With TASK, we obtain for neutral interstitial H (H$_{i}$) in O3-sodium titanium disulfide in R$\bar{3}$m, rhombohedral (28-atom cell) a density of states within about 0.4 eV of the Fermi level of 0.491 states/eV per atom.